First-principles data

1. Zn2GeVAs4 (space group I-42m): HSE06 (remark: not the ground state) magnetic moment 0.12 μB/atom